[r²SCAN] Lu-substituted polar orthorhombic HfO2 with Lu on 6.25% of cation sites and 1.56% of the O sites vacant to compensate it, (111) film, 0% biaxial strain, one Hf30Lu2O63 SQS (remark: not checked against measurements): mean strain-clamped static permittivity, electronic plus ionic = 21.4, static relative permittivity ε_r along the film normal at constant strain = 21.1, orientationally averaged ε_∞ = 4.65, static dielectric constant along the long a axis at fixed strain = 19.0, b-axis static k value at fixed strain = 23.0, static k value along the polar c axis at fixed strain = 22.3
[DFT-LDA] scandium and vanadium co-doped tetragonal-phase HfO2 (P42/nmc), at 3.12% and 3.12% of cation sites, respectively, zero pressure, one Hf30ScVO64 SQS (remark: the same calculation in r2SCAN+rVV10 missed its lab check; the cell is held, and may deform if free; linear only in small fields; functionals disagree widely): mean strain-clamped static permittivity, electronic plus ionic = 47.7, smallest principal component of the clamped static dielectric tensor = 20.5, intermediate principal low-frequency dielectric constant at constant strain, ionic plus electronic = 60.1, largest principal static relative permittivity ε^S = 62.6
[r2SCAN+rVV10] calcium and tungsten co-doped tetragonal-phase Hf0.5Zr0.5O2 (P42/nmc), at 3.12% and 3.12% of cation sites, respectively, zero pressure, one Hf15Zr15CaWO64 SQS (remark: this method missed its lab check; linear only in small fields): mean strain-clamped static permittivity, electronic plus ionic = 52.7, smallest principal component of the clamped static dielectric tensor = 19.9, intermediate principal low-frequency dielectric constant at constant strain, ionic plus electronic = 61.4, largest principal static relative permittivity ε^S = 76.8
[r²SCAN] Al-doped m-ZrO2 (P21/c, 6.25% cation substitution, 1.56% of O sites vacant for charge compensation, dopants filling successive cation planes normal to the polar-phase c axis), fully relaxed Zr30Al2O63 supercell: mean strain-clamped static permittivity, electronic plus ionic = 19.5, smallest principal component of the clamped static dielectric tensor = 16.7, intermediate principal low-frequency dielectric constant at constant strain, ionic plus electronic = 19.8, largest principal static relative permittivity ε^S = 21.9
[r²SCAN] monoclinic P21/c ZrO2 co-doped with Ge (3.12%) and Ce (3.12%) on the cation sublattice, zero pressure, one Zr30GeCeO64 SQS: mean strain-clamped static permittivity, electronic plus ionic = 20.6, smallest principal component of the clamped static dielectric tensor = 17.5, intermediate principal low-frequency dielectric constant at constant strain, ionic plus electronic = 21.1, largest principal static relative permittivity ε^S = 23.3
[HSE] polar Pca2₁ phase of HfO2 with 6.25 cat.% Sr and 12.5 cat.% Ta, zero pressure, one Hf26Ta4Sr2O64 SQS: mean strain-clamped static permittivity, electronic plus ionic = 24.4, static dielectric constant along the long a axis at fixed strain = 20.1, b-axis static k value at fixed strain = 28.0, static k value along the polar c axis at fixed strain = 25.3
[GGA-PBEsol] P21/c Hf0.5Zr0.5O2 co-doped with 3.12% La on the cation sublattice and 1.56% H on the anion sublattice, zero pressure, one Zr16Hf15LaO63H SQS: mean strain-clamped static permittivity, electronic plus ionic = 19.8, smallest principal component of the clamped static dielectric tensor = 16.3, intermediate principal low-frequency dielectric constant at constant strain, ionic plus electronic = 20.6, largest principal static relative permittivity ε^S = 22.4
[r2SCAN+rVV10 with PBEsol's Born charges and ε∞] (Y, Nb) co-doped BaZrO3 perovskite (1 Y and 1 Nb on Zr sites per 8 f.u.), lowest-energy ordering found, stress-free, P4/m symmetry, pseudocubic a ≤ b ≤ c, single-domain clamped crystal at 0 K (remark: this method missed its lab check): average static dielectric constant = 94.4, static κ along the a axis = 119, total (electronic + ionic) dielectric constant along b = 119, c-axis static dielectric constant = 44.8
[r2SCAN+rVV10 with PBEsol's Born charges and ε∞] perovskite SrZrO3 supercell of 8 formula units with 1 Zr replaced by W and 1 Sr removed, stress-free P1 cell, most stable ordering found, pseudocubic frame with a ≤ b ≤ c, single-domain state at 0 K, strain held fixed (remark: this method missed its lab check; the cell is polar, so this may be a frozen ferroelectric's response): average static dielectric constant = 43.0, static κ along the a axis = 49.9, total (electronic + ionic) dielectric constant along b = 43.5, c-axis static dielectric constant = 35.7
[r2SCAN+rVV10] Sn-doped tetragonal ZrO2 (P42/nmc) with 6.25% of the cation sites substituted, epitaxial constraint: polar phase (111), biaxial strain -2%, orientation of lowest energy for this phase, 1 SQS, Zr30Sn2O64 (remark: this method missed its lab check; functionals disagree widely): mean strain-clamped static permittivity, electronic plus ionic = 51.2, out-of-plane static permittivity at fixed strain, fourfold axis about 55° from the film normal = 72.1, smallest principal component of the clamped static dielectric tensor = 17.8, intermediate principal low-frequency dielectric constant at constant strain, ionic plus electronic = 39.4, largest principal static relative permittivity ε^S = 96.3
[DFT-LDA] perovskite BaTiO3 with 1 Ca for Ba and 1 Zr for Ti in 8 formula units, one quasi-random cell, stress-free, space group R3m, pseudocubic axes a ≤ b ≤ c, single domain at 0 K and fixed strain (remark: the same calculation in r2SCAN+rVV10 missed its lab check; the cell is polar, so this may be a frozen ferroelectric's response): average static dielectric constant = 74.0, static κ along the a axis = 74.0, total (electronic + ionic) dielectric constant along b = 74.0, c-axis static dielectric constant = 74.0
[DFT-LDA] rutile TiO2 with 3 Ti replaced by V and 1 by Li in a supercell of 16 formula units, most stable arrangement identified, unstressed, Cm (No. 8), ideal rutile frame with a ≤ b, mechanically clamped monodomain at 0 K (remark: the same calculation in r2SCAN+rVV10 missed its lab check; functionals disagree on whether it's polar; the cell is polar, so this may be a frozen ferroelectric's response; undoped rutile TiO2 comes out much too soft): average static dielectric constant = 178, static κ along the a axis = 189, total (electronic + ionic) dielectric constant along b = 189, c-axis static dielectric constant = 156
[HSE] polar Pca2₁ phase of ZrO2 with 6.25 cat.% Zn and 6.25 cat.% Mo, zero pressure, one Zr28Zn2Mo2O64 SQS: mean strain-clamped static permittivity, electronic plus ionic = 29.0, static dielectric constant along the long a axis at fixed strain = 21.6, b-axis static k value at fixed strain = 30.6, static k value along the polar c axis at fixed strain = 34.7
[r2SCAN+rVV10] monoclinic P21/c HfO2 co-doped with Y (6.25%) and Mo (3.12%) on the cation sublattice, zero pressure, one Hf29Y2MoO64 SQS: mean strain-clamped static permittivity, electronic plus ionic = 18.1, smallest principal component of the clamped static dielectric tensor = 14.6, intermediate principal low-frequency dielectric constant at constant strain, ionic plus electronic = 19.0, largest principal static relative permittivity ε^S = 20.9
[r2SCAN+rVV10 with PBEsol's Born charges and ε∞] anatase polymorph of TiO2 with 4 Mg and 8 Sb incorporated substitutionally at Ti sites for every 12 formula units, most stable arrangement identified, unstressed, Cm (No. 8), ideal anatase frame with a ≤ b, mechanically clamped monodomain at 0 K (remark: this method missed its lab check): average static dielectric constant = 8.96, static κ along the a axis = 9.47, total (electronic + ionic) dielectric constant along b = 9.23, c-axis static dielectric constant = 8.16
[r²SCAN] monoclinic (P21/c) HfO2 with Ba on 6.25% of the cation sites and compensating vacancies on 3.12% of the O sites, clamped to the polar phase's (111) plane at 0% biaxial strain, in its own lowest orientation, one quasi-random Hf30Ba2O62 cell (remark: not checked against measurements; the monoclinic phase is strongly distorted): mean strain-clamped static permittivity, electronic plus ionic = 24.1, strain-clamped static permittivity along the film normal, long axis at ~55° and twofold axis at ~55° to the normal, normal within its acute angle = 20.0, orientationally averaged ε_∞ = 4.47, smallest principal component of the clamped static dielectric tensor = 16.3, intermediate principal low-frequency dielectric constant at constant strain, ionic plus electronic = 21.7, largest principal static relative permittivity ε^S = 34.3
[DFT-LDA] a (001) superlattice of perovskite BaTiO3 and CaTiO3, 1 and 1 cation planes in turn, stress-free, space group Aem2, pseudocubic axes a ≤ b, single domain at 0 K and fixed strain (remark: the same calculation in r2SCAN+rVV10 missed its lab check; a very soft mode makes the permittivity uncertain normal to the layers; the cell is polar, so this may be a frozen ferroelectric's response): average static dielectric constant = 105, ε_⊥(ω = 0) normal to the layers = 177, static κ along the a axis = 109, total (electronic + ionic) dielectric constant along b = 28.6, c-axis static dielectric constant = 177
[r²SCAN] polar orthorhombic (Pca21) HfO2 with La on 6.25% of the cation sites and compensating vacancies on 1.56% of the O sites, with the dopants filling adjacent cation planes in turn, normal to the polar phase's b axis, stress-free, Hf30La2O63 cell: mean strain-clamped static permittivity, electronic plus ionic = 23.3, static dielectric constant along the long a axis at fixed strain = 20.6, b-axis static k value at fixed strain = 24.8, static k value along the polar c axis at fixed strain = 24.6
[r2SCAN+rVV10 with PBEsol's Born charges and ε∞] periodic stack of TiO2 and GeO2 (101) layers sharing one rutile lattice, layers alternately 3 and 1 cation planes thick, stress-free, space group P21/c, axes in the ideal rutile setting, mechanically clamped single-domain response at 0 K (remark: this method missed its lab check; undoped rutile TiO2 comes out much too soft): average static dielectric constant = 82.8, ε_⊥(ω = 0) normal to the layers = 52.2, static κ along the a axis = 91.7, total (electronic + ionic) dielectric constant along b = 84.2, c-axis static dielectric constant = 72.5
[DFT-LDA] tetragonal Hf0.5Zr0.5O2 (P42/nmc) doped with nitrogen on 3.12% of the anion sites, charge-balanced by oxygen vacancies on 1.56% of the O sites, epitaxial constraint: polar phase (111), biaxial strain -2%, orientation of lowest energy for this phase, 1 SQS, Hf16Zr16O61N2 (remark: the same calculation in r2SCAN+rVV10 missed its lab check; the tetragonal cell is distorted, and is tetragonal only on average; linear only in small fields; functionals disagree widely): mean strain-clamped static permittivity, electronic plus ionic = 38.8, out-of-plane static permittivity at fixed strain, fourfold axis about 55° from the film normal = 50.3, smallest principal component of the clamped static dielectric tensor = 20.8, intermediate principal low-frequency dielectric constant at constant strain, ionic plus electronic = 33.3, largest principal static relative permittivity ε^S = 62.4
[GGA-PBEsol] (Mg, Ta) co-doped SrZrO3 perovskite (1 Mg and 2 Ta on Zr sites per 8 f.u.), lowest-energy ordering found, stress-free, P-1 symmetry, pseudocubic a ≤ b ≤ c, single-domain clamped crystal at 0 K (remark: the same calculation in r2SCAN+rVV10 missed its lab check): average static dielectric constant = 40.2, static κ along the a axis = 40.3, total (electronic + ionic) dielectric constant along b = 42.4, c-axis static dielectric constant = 37.9
[r2SCAN+rVV10] tetragonal P42/nmc Hf0.5Zr0.5O2 in which N replaces 3.12% and F replaces 3.12% of the anions, zero pressure, one Hf16Zr16O60N2F2 SQS (remark: this method missed its lab check; the tetragonal cell is distorted, and is tetragonal only on average): mean strain-clamped static permittivity, electronic plus ionic = 38.2, smallest principal component of the clamped static dielectric tensor = 19.4, intermediate principal low-frequency dielectric constant at constant strain, ionic plus electronic = 43.6, largest principal static relative permittivity ε^S = 51.5
[r²SCAN] polar Pca2₁ Hf0.5Zr0.5O2 with cation-site Sc and anion-site Cl fractions of 6.25% and 3.12% respectively, zero pressure, one Hf15Zr15Sc2O62Cl2 SQS: mean strain-clamped static permittivity, electronic plus ionic = 24.5, static dielectric constant along the long a axis at fixed strain = 21.3, b-axis static k value at fixed strain = 25.7, static k value along the polar c axis at fixed strain = 26.5
[GGA-PBEsol] monoclinic P21/c HfO2 co-doped with Sc (6.25%) and Mo (3.12%) on the cation sublattice, zero pressure, one Hf29Sc2MoO64 SQS: mean strain-clamped static permittivity, electronic plus ionic = 19.1, smallest principal component of the clamped static dielectric tensor = 15.4, intermediate principal low-frequency dielectric constant at constant strain, ionic plus electronic = 19.7, largest principal static relative permittivity ε^S = 22.1